When Ag2CdGeS4 [Pna21] is calculated with DFT (r2SCAN) (remark: without LO-TO splitting), the highest phonon wavenumber at q = 0 (without LO–TO splitting) is 398 1/cm. When Hf7ZrO16 [No. 1] is calculated with DFT (r2SCAN), the rate of change of band-gap energy with temperature at 300 K is -0.77 meV/K, the zero-point renormalisation (ZPR) of E_g is -552 meV, the band gap renormalization at 300 K is -672 meV, the E_g(300 K) − E_g(0 K) is -120 meV and the average ion-clamped dielectric constant is 4.70.